{"formula": "OH-terminated amorphous InGaZnO₄ (6.9 OH nm⁻²)", "case": "reaction O-H* + Ru(EtCp)2 → O-Ru(EtCp)* + EtCpH (Ru(EtCp)2 = bis(ethylcyclopentadienyl)ruthenium) at a full inhibitor layer of aniline (bound by aniline + OH* → C6H6N* + H2O; 4.3 per nm²), 1.16 nm² cell, gas at 10 Pa", "xc": "transition-state theory on HSE06-D3(BJ)//r2SCAN+rVV10", "remark": "not checked against measurements; a higher saddle may lie on the way; one patch of a glass that a learned potential made; the slab has a lower form; with estimated vibrations", "Arrhenius activation energy of the reaction from the adsorbed state (250 °C) [eV]": 4.21, "log10 of the rate constant of the reaction from the adsorbed state in s⁻¹ (250 °C)": -27.9, "log10 of the reverse rate constant in s⁻¹ (250 °C)": 12.5, "log10 of the reaction probability per collision (250 °C)": -39.3}
{"formula": "OH-terminated amorphous SiO₂ (4.1 OH nm⁻²)", "case": "reaction O-H* + GaCl3 → O-GaCl2* + HCl at a full inhibitor layer of (dimethylamino)trimethylsilane (bound by SiMe3(NMe2) + H* → SiC3H9* + C2H7N; 2.8 per nm²), less one molecule per cell,, 1.45 nm² cell, gas at 10 Pa", "xc": "transition-state theory on rev-vdW-DF2//r2SCAN+rVV10", "remark": "not checked against measurements; one patch of a glass that a learned potential made; the slab has a lower form; with estimated vibrations", "Arrhenius activation energy of the reaction from the adsorbed state (250 °C) [eV]": 0.84, "log10 of the rate constant of the reaction from the adsorbed state in s⁻¹ (250 °C)": 5.0, "log10 of the reverse rate constant in s⁻¹ (250 °C)": 9.4, "Arrhenius activation energy of desorption of the gaseous product (250 °C) [eV]": 0.34, "log10 of the rate constant of desorption of the gaseous product in s⁻¹ (250 °C)": 12.2, "log10 of the reaction probability per collision (250 °C)": -4.3}
{"formula": "OH-terminated amorphous HfO₂ (6.7 OH nm⁻²)", "case": "reaction O-H* + ZnEt2 → O-ZnEt* + C2H6 (ZnEt2 = diethylzinc) at a full inhibitor layer of aniline (bound by aniline + OH* → C6H6N* + H2O; 4.2 per nm²), less one molecule per cell,, 1.19 nm² cell, gas at 10 Pa", "xc": "transition-state theory on r2SCAN+rVV10", "remark": "not checked against measurements; one patch of a glass that a learned potential made; with estimated vibrations", "Arrhenius activation energy of the reaction from the adsorbed state (250 °C) [eV]": 0.45, "log10 of the prefactor of the reaction from the adsorbed state in s⁻¹ (250 °C)": 11.7, "log10 of the rate constant of the reaction from the adsorbed state in s⁻¹ (250 °C)": 7.4, "log10 of the reverse rate constant in s⁻¹ (250 °C)": -1.5, "log10 of the reaction probability per collision (250 °C)": -3.0}
{"formula": "amorphous Ta2O5 with 4.7 OH per nm², carrying the product of O-H* + MoO2(acac)2 → O-MoO2(acac)* + Hacac", "case": "reaction MoO2(acac)* + H2 → MoHO2* + Hacac, 1.27 nm² cell, gas at 10 Pa", "xc": "transition-state theory on HSE06-D3(BJ)//r2SCAN+rVV10", "remark": "not checked against measurements; one patch of a glass that a learned potential made; the precursor's own reaction is doubtful; the reference surface relaxed to a lower form; the slab has a lower form", "Arrhenius activation energy of the reaction from the adsorbed state (250 °C) [eV]": 1.34, "log10 of the rate constant of the reaction from the adsorbed state in s⁻¹ (250 °C)": -1.7, "log10 of the reverse rate constant in s⁻¹ (250 °C)": 2.5, "Arrhenius activation energy of desorption of the gaseous product (250 °C) [eV]": 1.57, "log10 of the rate constant of desorption of the gaseous product in s⁻¹ (250 °C)": 4.1, "log10 of the reaction probability per collision (250 °C)": -14.6}